First-principles data

When the (0 1 0) surface plane of costibite cobalt antimony sulfide (9.6 Å film) is calculated with r2SCAN (remark: doubtful), the DOS near E$_{F}$ (about ±0.2 eV) is 0.243 states/eV per atom.